DFT results

compound  system  functional  remark  min. d(C–Ga), adsorbate C to surface Ga [Å]  min. d(Ga–F), adsorbate Ga to surface F [Å]  largest change in Ga-C bond length on adsorption [Å]  largest change in C-H bond length on adsorption [Å]
GaMe3 adsorbed on GaN(0001), with three F for every four top Ga atoms  coverage 0.95 per nm², intact  r²SCAN+rVV10  the slab has an unscreened polarization field; at best metastable, as a reacted form is lower in r2SCAN+rVV10; a bond of the surface opens  2.06  1.89  0.153  0.024